| Compound | Space group | Functional | R(450 nm) [%] | R(550 nm) [%] | R(633 nm) [%] | R(650 nm) [%] |
|---|---|---|---|---|---|---|
| CoPt₄ | I4/mmm, #139 | r2SCAN meta-GGA | 66 | 72 | 74 | 74 |